First-principles data

[r2SCAN meta-GGA] monoclinic Al2Ga4N5P (#8): d_min(P–first shell) = 2.201 Å, maximum first-shell bond length around phosphorus = 2.231 Å
[HSE06+D3] monoclinic C10H10F6ClN2P (#12): d_min(P–first shell) = 1.614 Å, maximum first-shell bond length around phosphorus = 1.615 Å